| formula | space group | functional | result |
|---|---|---|---|
| potassium cerium actinium selenide K₃Ce₂AcSe₆ | C2/m | r2SCAN+rVV10 | first-neighbor distance r(Ce–Se) 3.00 Å; first-neighbor distance r(Ac–Se) 3.10 Å; first-neighbor distance r(K–Se) 3.28 Å |
| Sr8PtP2 | C2/m | r²SCAN | first-neighbor distance r(Sr–Pt) 2.99 Å; first-neighbor distance r(Sr–P) 3.03 Å |
| Na₃AsS₄ | P4̄2₁c | r²SCAN | first-neighbor distance r(As–S) 2.18 Å; first-neighbor distance r(Na–S) 2.84 Å |
| protactinium ruthenium phosphide PaRuP | P6̄m2 | r²SCAN | first-neighbor distance r(Ru–P) 2.40 Å; first-neighbor distance r(Pa–Ru) 3.00 Å |
| InTiMoO6 | P42nm | r2SCAN+U | first-neighbor distance r(Mo–O) 1.91 Å; first-neighbor distance r(Ti–O) 1.93 Å; first-neighbor distance r(In–O) 2.09 Å |
| bismuth zinc indium sulfide BiZnInS₄ | Imma | r²SCAN | first-neighbor distance r(Zn–S) 2.36 Å; first-neighbor distance r(In–S) 2.64 Å; first-neighbor distance r(Bi–S) 2.78 Å |
| Ti5InAl4 | P4/mmm | r²SCAN | first-neighbor distance r(Ti–Al) 2.80 Å; distance between nearest indium atoms 2.85 Å |
| Ba-Au-Zn-Ga compound Ba₂Au₆ZnGa | R3̄m | r²SCAN | first-neighbor distance r(Au–Ga) 2.52 Å; first-neighbor distance r(Au–Zn) 2.57 Å; first-neighbor distance r(Ba–Au) 3.48 Å |
| Ca-Ru-Sn compound CaRuSn₂ | Cmcm | r²SCAN | first-neighbor distance r(Ru–Sn) 2.73 Å; first-neighbor distance r(Ca–Ru) 3.02 Å |
| Y-Co-Pt compound Y₅Co₂Pt | I4/mcm | r²SCAN | distance between nearest cobalt atoms 2.18 Å; first-neighbor distance r(Y–Co) 2.90 Å; first-neighbor distance r(Y–Pt) 3.06 Å |
| strontium lead iodide SrPb₃I₈ | R3̄m | r2SCAN+rVV10 | first-neighbor distance r(Pb–I) 3.24 Å; first-neighbor distance r(Sr–I) 3.27 Å |
| TiTa2Se6 | C2/m | r2SCAN+rVV10 | first-neighbor distance r(Ta–Se) 2.56 Å; first-neighbor distance r(Ti–Se) 2.56 Å |
| zirconium iodide ZrI₅ | P1̄ | r2SCAN+rVV10 | first-neighbor distance r(Zr–I) 2.70 Å; distance between nearest iodine atoms 2.89 Å |
| C16H22Cl2N2O6PdS2 | P-1 | r2SCAN+rVV10 | first-neighbor distance r(H–O) 1.04 Å; first-neighbor distance r(H–C) 1.08 Å; first-neighbor distance r(C–O) 1.22 Å; first-neighbor distance r(N–C) 1.34 Å; distance between nearest carbon atoms 1.38 Å; first-neighbor distance r(O–S) 1.53 Å |
| AuSc6O12 | R-3 | r²SCAN | first-neighbor distance r(Au–O) 1.99 Å; first-neighbor distance r(Sc–O) 2.05 Å |
| Tl2HfSb2O6 | C2/m | r2SCAN+rVV10 | first-neighbor distance r(Sb–O) 1.94 Å; first-neighbor distance r(Hf–O) 2.09 Å; first-neighbor distance r(Tl–O) 2.61 Å |